Simulation summary

| Formula | Symmetry | Functional | Remark | Result |
|---|---|---|---|---|
| Pd7InSb2P2 | I4/mmm, #139 | r²SCAN | - | number of 4d electrons per palladium atom in filled states 9.2; mean energy of the filled palladium 4d states measured from the Fermi level -3.38 eV; number of 5s electrons per indium atom in filled states 1.2; mean energy of the filled indium 5s states measured from the Fermi level -5.87 eV; number of 5p electrons per indium atom in filled states 2.0; mean energy of the filled indium 5p states measured from the Fermi level -3.70 eV |
| Ag4Zn | I4/m, #87 | r²SCAN | - | elastic shear modulus 24.0 GPa; Young's modulus of elasticity 67.0 GPa; Poisson's ratio 0.39; mass density 9.91 g/cc; bulk modulus of elasticity 105 GPa; universal anisotropic index 3.0 |
| CaRh3SnSi | P-6m2, #187 | r²SCAN | metallic, and in good metals electrons carry most of the heat | Pugh's ratio B/G 2.25; P-wave velocity V_P 5.41 km/s; shear wave velocity 2.86 km/s; average sound speed v_avg 3.19 km/s; T_D 362 K; glass limit of κ_lat 0.90 W/mK |
| Ag2MnInSe4 | I-4, #82 | r²SCAN+rVV10 | - | maximum ρλ over the transport axes 40.5 ×10⁻¹⁶ Ω m²; spin polarisation of the current 100 % |
| ordered K0.5Li0.5CeSe2 | Cmcm, #63 | r²SCAN+rVV10 | - | formation energy from the elements -2.0 eV/atom |
| potassium hexafluororuthenate(V) | R-3m, #166 | r²SCAN + spin-orbit coupling | - | magnetic anisotropy energy density -0.51 MJ/m³; magnetocrystalline anisotropy (MCA) -0.38 meV per magnetic atom |
| Ag2AuSn4 | C2/m | r²SCAN | - | DOS(E_F) 0.36 per eV per atom |
| Tl2Cu2ThSe4 | C2/m, #12 | r²SCAN+rVV10 shifted to the HSE06 gap | - | long-wavelength refractive index 2.94; ε_inf 8.65; n(589 nm) 3.39; double refraction at long wavelengths 0.074; birefringence at a wavelength of 589 nm 0.176; direct absorption onset at α = 1 μm⁻¹ 2.03 eV |